isolated neutral Be–Mn diatomic system, lowest electronic state found, relative to the separate atoms / scalar-relativistic MP2 (remark: not checked against measurements) / E_int at R = 0.35 Å: 616.4 eV / E_int at R = 0.4 Å: 437.8 eV / E_int at R = 0.45 Å: 321.9 eV / E_int at R = 0.5 Å: 242.5 eV / E_int at R = 0.6 Å: 141.1 eV / E_int at R = 0.7 Å: 81.76 eV
clean TiN (100) facet, reaction Ru(dmbd)(CO)3 → Ru(dmbd)(CO)2* + CO* (Ru(dmbd)(CO)3 = tricarbonyl(2,3-dimethylbutadiene)ruthenium) at a full inhibitor layer of butanal (bound by butanal → C4H7O* + ½ H2; 5.6 per nm²), less one molecule per cell,, 1.78 nm² cell, gas at 10 Pa / transition-state theory on rev-vdW-DF2//r²SCAN+rVV10 (remark: not checked against measurements; a higher saddle may lie on the way; a spectator ligand has slipped on or left its metal; a structure isn't fully relaxed; from a constrained structure, not a true saddle; with estimated vibrations) / log10(k_rev/s⁻¹) at 250 °C: 10.8
gaseous TeHEt, name: ethylhydridotellurium / ωB97M-V//ωB97X-D3(BJ) (remark: not checked against measurements) / vertical ionization energy: 8.24 eV / adiabatic ionisation energy: 8.21 eV / AEA (anion consists of loosely bound fragments): 0.02 eV / VDE (fragmented anion, loosely held together): 2.09 eV
a single Mo adatom on Ta(110) with Si in a quarter of its top layer / RPBE (remark: not checked against measurements; the added element's arrangement is assumed) / E_a for hopping along the fast-diffusion direction: 1.569 eV / barrier for replacement of a surface-layer atom by the adatom (exchange process): 0.629 eV
RhSi (space group Pnma), interstitial N, under 1 bar of N2, if no compound forms / r²SCAN (remark: not checked against measurements) / base-10 logarithm of the solid solubility of nitrogen at 100 °C in atoms per matrix atom: -32.9 / base-10 logarithm of the solid solubility of nitrogen at 400 °C in atoms per matrix atom: -20.4 / base-10 logarithm of the solid solubility of nitrogen at 800 °C in atoms per matrix atom: -14.6
gaseous Zn(CH2tBu)Cl⁺, doublet, cation of: chloro(neopentyl)zinc / ωB97X-D3(BJ) / ZPE: 4.043 eV
GaP (gallium phosphide), oxygen interstitial defect, charge -2, no free-carrier scattering / HSE06 (partly with r²SCAN force constants) + T-matrix and Boltzmann transport (remark: the same calculation in r2SCAN missed its lab check on dopants that give free carriers; the defect's scattering is probably a little low) / lattice heat conductivity for 1 × 10¹⁷ defects per cubic centimetre at 300 K: 113 W m-1 K-1 / κ_ph (T = 300 K, n_def = 1 × 10¹⁸ cm⁻³): 109 W m-1 K-1 / κ_L at 300 K with 1 × 10¹⁹ defects/cm³: 84.2 W m-1 K-1 / phononic thermal conductivity at 300 K with 1 × 10²⁰ defects per cubic centimeter: 41.6 W m-1 K-1 / κ_L at 300 K with 1 × 10²¹ defects/cm³: 17.6 W m-1 K-1
HfSiO4 (space group No. 141), vacant hafnium site, charge 0, atom: Hf with 7 O at 1.97 to 2.23 Å, 3.7 Å from the defect / r²SCAN / net Bader charge on Hf in the ground state: 2.71 e / Δq_Bader(Hf) relative to the pristine bulk: -0.03 e
low-density amorphous InGaZnO4 (4.75 g/cm³), Zn atom (neighbours O at 1.90, 1.91, 1.92 and 2.21 Å; nearest metal Zn at 2.91 Å), defect-free, quenched sample 2 / r²SCAN (remark: not checked against measurements; a learned potential made the glass) / ΔE_B(Zn 1s, initial state) with respect to the pristine-film Zn average: -0.20 eV
(101) surface of α-cristobalite SiO2 with 4.9 F/nm², ligand transfer F* + SOCl2 → Cl* + SOFCl, which hands Cl to a top Si atom (originally bonded to 3 O and 1 F), 1.63 nm² cell / transition-state theory on ωB97M-V//r²SCAN+rVV10 (remark: r2SCAN+rVV10 missed its lab check on barriers) / log10 of the reaction rate per free site (s⁻¹) from the gas at 1 Torr and 150 °C: -24.0 / log10 of the reaction rate per free site (s⁻¹) from the gas at 1 Torr and 250 °C: -19.2 / log10 of the reaction rate per free site (s⁻¹) from the gas at 1 Torr and 350 °C: -16.0 / log10 k (k in s⁻¹) at 150 °C, starting from the adsorbed state: -16.4 / log10 k (k in s⁻¹) at 250 °C, starting from the adsorbed state: -11.0 / log10 k (k in s⁻¹) at 350 °C, starting from the adsorbed state: -7.3
the gas-phase abstraction MoO2F2 + CH3 → MoO2F + CH3F / ωB97X-D3(BJ) / distance between the Mo and F atoms of the reacting bond in the first reactant: 1.84 Å / Mayer's bond order for the reacting molybdenum-fluorine bond in the first-listed reactant: 0.82 / atomic charge of Mo in the first reactant from Hirshfeld population analysis: 1.10 e
amorphous Si2N2O surface with 1.7 NH2/nm², 3.4 OH/nm² and 3.4 NH/nm², etch step (*NH)2(*O)Si(OH) + HCl(g) → (*NH)(*O)SiCl(OH) + *NH2 (HCl breaking the Si-N back bond), at the Si that starts bonded to O at 1.62, O at 1.66, N at 1.70 and N at 1.73 Å, whose 1.73 Å bond breaks, 1.18 nm² cell / rev-vdW-DF2//r²SCAN+rVV10 (remark: r2SCAN+rVV10 missed its lab check on barriers; a higher saddle may lie on the way; a proton is already shared or passed in the adsorbed state; its edge-sharing tetrahedra may be unusually reactive; one patch of a glass that a learned potential made; one site of one small amorphous model; the saddle covers only a later part of the step; the surface is metastable, as it has a lower form) / barrier height ΔE‡ above the adsorbed pre-reaction complex: 0.82 eV
a-In–Ga–Zn–O with cation ratio In:Ga:Zn = 4:2:3, In atom (bonded to 5 O; 3.39 Å from the defect) at interstitial H (charge +1; as a hydroxyl; nearest metals Zn at 2.4 Å, In at 2.4 Å, In at 2.7 Å, In at 2.8 Å and In at 3.0 Å) / r²SCAN (remark: not checked against measurements; a learned potential made the glass; without the cell's charged background, about 0.2 eV higher per unit of positive charge; with the core hole its sign may differ) / ΔE_B(In 1s, initial state) with respect to the pristine-film In average: 0.21 eV / initial-state In 1s core-level binding energy shift relative to the same atom in the defect-free structure: 0.04 eV
H-covered Si(001)-2×1, neutral N atom on Si's site, 2.36 nm² cell / r²SCAN+rVV10 (remark: includes a rearrangement of the surface; its k-points omit Γ, so the gap may be too wide; the dopant has lost some of that site's bonds) / highest occupied level of the slab (with N in the second atomic layer, relative to vacuum): -4.69 eV / lowest unoccupied level of the slab (with N in the second atomic layer, relative to vacuum): -3.76 eV
P-doped 2H-MoS2 (P63/mmc, 6.25% of S sites substituted, 2.3×10²¹ cm⁻³), bulk layered crystal, periodic array of neutral dopants, at the undoped r2SCAN+rVV10 lattice, no spin-orbit coupling / r²SCAN on r²SCAN+rVV10 geometries (remark: the same calculation in HSE06 missed its lab check) / calculated Δ(E_C − E_V) on doping for the host-like band edges: -0.250 eV
Ru2Si (space group Pnma), r2SCAN structure, axes b < a < c / r²SCAN+SOC / Sharvin conductance per unit area through the (111) plane: 0.612 ×10¹⁵ S/m²